La4Te3SeCl4 in Fmm2 | HSE06+D3(BJ) (remark: doubtful: the cell and its end members may not have kept one structure) | LaSeCl–LaTeCl mixing energy (Pmmn endmembers as reference): 14.00 meV atom⁻¹